Simulation summary

We ran PBEsol+DMFT on a substitutional nitrogen impurity at the oxygen site (site 1 of 4) in rhombohedral HfNb$_{3}$O$_{8}$ in R$\bar{3}$m, #166 (12.5% N doping) and found that its largest lasting moment of a d shell in the paramagnet is 0.904 μB and its largest instantaneous moment of a d shell is 1.501 μB.
We ran PBEsol+DMFT on trigonal ordered TaW$_{4.5}$Mo$_{0.5}$ in P$\bar{3}$m1, #164 and found that its largest lasting moment of a d shell in the paramagnet is 0.000 μB, its largest instantaneous moment of a d shell is 1.710 μB and its mass enhancement of the quasiparticles is 1.006.
We ran PBEsol+DMFT on the (101) surface of WRu3Si2 in P4/mmm (11.0 Å film) and found that its largest lasting moment of a d shell in the paramagnet is 0.104 μB, its largest instantaneous moment of a d shell is 1.489 μB and its mass enhancement of the quasiparticles is 1.078.
When Pd3Ni7 in P-6m2 is calculated with PBEsol+DMFT, the largest lasting moment of a d shell in the paramagnet is 0.523 μB and the largest instantaneous moment of a d shell is 1.057 μB.
We ran PBEsol+DMFT on a substitutional iridium impurity at the platinum site in L10 CoPt in P4/mmm, #123 (25% Ir doping) and found that its largest lasting moment of a d shell in the paramagnet is 0.910 μB and its largest instantaneous moment of a d shell is 1.684 μB.
We ran PBEsol+DMFT on the (100) surface of ScNiCu in Cmcm (3.9 Å film) and found that its largest lasting moment of a d shell in the paramagnet is 0.047 μB, its largest instantaneous moment of a d shell is 0.958 μB and its mass enhancement of the quasiparticles is 1.068.
We ran PBEsol+DMFT on the hexagonal Sr$_{3}$RhN$_{3}$(0001) surface in P6$_{3}$/m, #176 (5.3 Å thick) and found that its largest lasting moment of a d shell in the paramagnet is 0.093 μB and its largest instantaneous moment of a d shell is 1.234 μB.
When a (001) film of Cr2TeO6 (about 9 Å thick, with S for the outermost O) is calculated with PBEsol+DMFT, the largest lasting moment of a d shell in the paramagnet is 2.916 μB and the largest instantaneous moment of a d shell is 3.067 μB.
When CsCl-type VRu is calculated with PBEsol+DMFT, the largest lasting moment of a d shell in the paramagnet is 0.448 μB and the largest instantaneous moment of a d shell is 1.890 μB.
When trigonal BaInCrF$_{6}$ in P3m1, #156 is calculated with PBEsol+DMFT, the largest lasting moment of a d shell in the paramagnet is 2.933 μB and the largest instantaneous moment of a d shell is 3.017 μB.
When Sc2Co12P7 in P-6 is calculated with PBEsol+DMFT, the largest lasting moment of a d shell in the paramagnet is 0.342 μB and the largest instantaneous moment of a d shell is 1.424 μB.
We ran PBEsol+DMFT on V substituting for Al (11-fold site) in Cu2Al3 in P-3m1 (1 in 18) and found that its largest lasting moment of a d shell in the paramagnet is 2.974 μB and its largest instantaneous moment of a d shell is 3.291 μB.
When orthorhombic NiAuSn$_{2}$ in Pmmn, #59 is calculated with PBEsol+DMFT, the largest lasting moment of a d shell in the paramagnet is 0.052 μB, the largest instantaneous moment of a d shell is 0.950 μB and the mass enhancement of the quasiparticles is 1.105.
We ran PBEsol+DMFT on the neutral tin vacancy in tetragonal CrPd$_{6}$Sn in P4/mmm, #123 (simulation box of 32 atoms) and found that its largest lasting moment of a d shell in the paramagnet is 4.272 μB and its largest instantaneous moment of a d shell is 4.372 μB.
We ran PBEsol+DMFT on monoclinic Mn$_{2}$FeNi$_{2}$ in C2/m, #12 and found that its largest lasting moment of a d shell in the paramagnet is 1.731 μB, its largest instantaneous moment of a d shell is 2.340 μB and its mass enhancement of the quasiparticles is 2.532.
We ran PBEsol+DMFT on a substitutional arsenic impurity at the manganese site in L21 MnCo$_{2}$Sn (sublattice concentration 1/8) and found that its largest lasting moment of a d shell in the paramagnet is 3.600 μB and its largest instantaneous moment of a d shell is 3.740 μB.